Formula  Case  Functional  Remark  Quadrupole coupling C_Q of ¹⁷O [MHz]  Field-gradient asymmetry η
amorphous phase of InGaZnO$_4$ (270 K/ps quench)  O atom (neighbours In at 2.05 Å (which has 5 O), In at 2.08 Å (6 O), In at 2.12 Å (6 O); 3.73 Å from the defect) at an O vacancy (charge 0; the missing O was bonded to 2 In and 1 Ga; nearest metals Ga at 1.1 Å, In at 2.0 Å, In at 3.0 Å, Zn at 3.2 Å and In at 3.6 Å)  HSE06 on r²SCAN geometries  such values missed their lab check; a learned potential made the glass; includes a lasting rearrangement of the glass  4.21  0.40